Simulation summary

- B₂CN₂ (Pmn2₁, No. 31): DFT-HSE06 computed band gap 5.13 eV
- titanium vanadium carbide (TiV₂C₃) (I4/mmm, No. 139): DFT-r2SCAN computed band gap 0.00 eV
- AuInGeTe₄ (I-4, No. 82): DFT-HSE06 computed band gap 1.00 eV
- Cu(NH₂)₂ (C2/m, No. 12): DFT-HSE06 computed band gap 2.90 eV
- half-Heusler LuPdSb: DFT-HSE06 computed band gap 0.38 eV
- Zn8Bi3Sb13 (P1): DFT-HSE06 computed band gap 1.20 eV
- silver monoiodide-IV: HSE06 with spin-orbit coupling computed band gap 2.00 eV [lab value: AgI (phase not stated): band gap = 2.8 eV (direct)]
- barium thorium phosphide (BaTh₅P₄) (P-3m1, No. 164): DFT-PBEsol computed band gap 0.00 eV